Within B2GP-PLYP-D3(BJ)//ωB97X-D3(BJ), the gas-phase dissociative ionization e⁻ + Sb(NH2)3 → Sb(NH2)2⁺ + NH2 + 2 e⁻ (remark: not checked against measurements) is found to have a thermochemical reaction threshold ΔE(0 K) of 9.26 eV.
Si at the bcc Mo Σ19 (116)[1-10] symmetric tilt boundary (Γ = 1/0.61 atoms/nm²) was studied in RPBE (remark: the same calculation in r2SCAN missed its lab check), where its E_seg,min (from a bulk Mo substitutional site, negative if bound) equals -1.49 eV.
gaseous SnCl4(OMe2)⁻ (doublet, in loosely held pieces, anion of: tetrachloro(dimethyl ether)tin) was studied in ωB97X-D3(BJ), where its Sn partial atomic charge (Hirshfeld) equals 0.36 e, its minimum Hirshfeld atomic charge q(Cl) equals -0.35 e, its maximum Cl partial atomic charge (Hirshfeld) equals -0.29 e, its net Hirshfeld spin population at the Sn site equals 0.41, its minimum Hirshfeld spin population on any Cl atom equals 0.06 and its highest chlorine atomic spin population (Hirshfeld) equals 0.21.
Within LAK on r²SCAN geometries, an In atom (bonded to 7 O at 2.13 to 2.56 Å) in amorphous In-Ga-Zn oxide (In:Ga:Zn = 5:1:6) (defect-free, quenched sample 1) (remark: such values missed their lab check, which had only other elements; a learned potential made the glass) is found to have a nuclear quadrupole interaction constant C_Q(¹¹⁵In) of 239 MHz.